Computed values

In experiments on In0.5Al0.5N (alloy, wurtzite, P63mc), the optical gap is 2.56 eV (film, sputtered on sapphire, degenerate n-type 10^20-10^21 cm-3, Burstein-Moss shifted). At the r²SCAN level, ordered In0.5Al0.5N (P3m1, trigonal) (under uniaxial strain of +1.6% in the [1-100] direction) shows a calculated band gap E_g of 1.34 eV.
According to evGW0@r2SCAN, calcium pyroarsenate (C2/m, monoclinic) (same cell size and shape as Ca2Ta2O7) has a calculated band gap E_g of 6.31 eV.
At the HSE level, La2NiZn (Amm2, orthorhombic) (+3% (001) biaxial strain, out-of-plane dimension fixed) shows a calculated band gap E_g of 0.00 eV.
According to HSE, ordered Mg0.4Zn0.6S0.8Te0.2 (R3m, rhombohedral) has a calculated band gap E_g of 1.15 eV.
At the DFT-LDA level, delafossite cuprous aluminate (R-3m, rhombohedral) (-1% isotropic strain within the (11-20) plane) shows a calculated band gap E_g of 2.08 eV.
Experiment gives unstrained TiN (rock-salt (B1), Fm-3m) a band gap of 0 eV (a metal, no gap). At the LAK level, titanium nitride (+2.4% (111) biaxial strain, out-of-plane dimension fixed) shows a calculated band gap E_g of 0.00 eV.
According to r2SCAN+D3(BJ), Al5As4Sb (R3m) has a calculated band gap E_g of 0.87 eV.
In the lab, ZnSe (cubic, F-43m) shows a band gap of 2.8 eV. According to GGA-PBEsol, zinc selenide (R3m, rhombohedral) has a calculated band gap E_g of 1.27 eV.
In experiments on Al0.5In0.5P (alloy, F-43m), the smallest direct gap is 2.61 eV (film, 6e+17 carriers per cm³, p-type cladding layer in laser structure, photoreflectance). According to B3LYP, ordered Al0.5In0.5P (Cm, monoclinic) has a calculated band gap E_g of 2.80 eV.
According to DD-r2SCANH, sodium antimonite (C2/c, monoclinic) has a calculated band gap E_g of 3.25 eV.
At the DD-r2SCANH level, Na3AuTe2 (R-3c) shows a calculated band gap E_g of 3.38 eV.
At the r²SCAN level, Ca5B3O9F (Cm, monoclinic) (under uniaxial strain of +1.5% in the [010] direction) shows a calculated band gap E_g of 4.90 eV.
At the r²SCAN level, CoNiGeSi3 (R3m, rhombohedral) (under uniaxial strain of +1.6% in the [0001] direction) shows a calculated band gap E_g of 0.00 eV.
At the HSE06+D3 level, ZrTeS4 (C2/m, monoclinic) shows a calculated band gap E_g of 1.54 eV.
According to r²SCAN, CaZrCu2 (P4/mmm, tetragonal) has a calculated band gap E_g of 0.00 eV.
According to HSE, ordered GaGeTe0.75S0.25 (Pm, monoclinic) (remark: doubtful: the result may owe much to the strain of another method's geometry) has a calculated band gap E_g of 0.58 eV.